Ca3NSb2Sc [#71] | DFT-HSE06 | calculated electronic band gap: 0.45 eV